## K3B12H12Cl [R-3m, No. 166]
G0W0 from r2SCAN results
theoretical least direct gap by G0W0 with spin-orbit coupling: 8.14 eV
theoretical excess of the least direct gap over the band gap by G0W0 with spin-orbit coupling: 0.10 eV

## MgBa2PoO6 [Fm-3m, No. 225]
G0W0 from r2SCAN (with r2SCAN's spin-orbit coupling added) results
theoretical least direct gap by G0W0 with spin-orbit coupling: 2.57 eV
theoretical excess of the least direct gap over the band gap by G0W0 with spin-orbit coupling: 0.00 eV

## rhombohedral KIO3 [R3m, No. 160]
G0W0 from r2SCAN (with r2SCAN's spin-orbit coupling added) results
theoretical least direct gap by G0W0 with spin-orbit coupling: 4.44 eV
theoretical excess of the least direct gap over the band gap by G0W0 with spin-orbit coupling: 0.00 eV

## Sr2AsBr [R-3m, No. 166]
G0W0 from r2SCAN (with r2SCAN's spin-orbit coupling added) results
theoretical least direct gap by G0W0 with spin-orbit coupling: 2.53 eV
theoretical excess of the least direct gap over the band gap by G0W0 with spin-orbit coupling: 0.03 eV